{"formula": "acetic acid adsorbed on bare α-Al2O3(0001)", "case": "coverage 0.73 per nm², intact", "xc": "RPA+rSE@PBEsol//r2SCAN+rVV10", "remark": "at best metastable, as a reacted form is lower in r2SCAN+rVV10", "adsorption energy, negative when adsorption is favourable [eV]": -1.62}
{"formula": "Br2 adsorbed on the amorphous HfO2 surface carrying 6.7 OH per square nanometre", "case": "coverage 0.84 per nm², intact", "xc": "r2SCAN+rVV10", "remark": "not checked against measurements; one small patch, and a learned potential made the glass", "adsorption energy, negative when adsorption is favourable [eV]": -0.84}
{"formula": "dried amorphous SiO2 with strained, exposed Si sites, 1.4 free OH/nm² and adsorbed C2H4", "case": "coverage 0.69 per nm², intact", "xc": "RPBE-D3//r2SCAN+rVV10", "remark": "the same calculation in r2SCAN+rVV10 missed its lab check; one small patch, and a learned potential made the glass; the surface is metastable, as it has a lower form; at best metastable, as a reacted form is lower in r2SCAN+rVV10", "adsorption energy, negative when adsorption is favourable [eV]": -0.40}
{"formula": "PhSH adsorbed on Si(100)-(2×1), with one OH and one H on each dimer, and every OH on the same side of the row", "case": "coverage 0.85 per nm², intact", "xc": "r2SCAN+rVV10", "remark": "not checked against measurements", "adsorption energy, negative when adsorption is favourable [eV]": -0.64}
{"formula": "Ru(chd)(CO)3 adsorbed on Ru(0001) precovered with 5.0 O per nm²", "case": "1.59 nm² cell, chd: 1,3-cyclohexadiene", "xc": "optB88-vdW//rev-vdW-DF2", "remark": "the same calculation in rev-vdW-DF2 missed its lab check on clean surfaces", "surface binding energy of the adsorbate, E_b (negative if bound) [eV]": -2.72, "coverage-induced change in adsorption energy from the clean surface (positive if weaker) [eV]": 0.73}